DFT results

HSE run on Al₂O₃-on-Al₀.₂₅Ga₀.₇₅N heterostructure with (0001) substrate orientation, Al atom (bonded to 4 O at 1.75 to 1.84 Å; 2.2 Å from the defect's centre; 4.1 Å into the amorphous Al2O3 from the interface at the Ga face (0001) of Al0.25Ga0.75N) at an O vacancy (charge +2; 3.6 Å into the amorphous Al2O3 from the interface at the Ga face (0001) of Al0.25Ga0.75N) in a stack (remark: one small model of the interface; the glass has partly ordered; includes a wider rearrangement of the stack) finished: q_IAO(Al) in the ground state = 1.38 e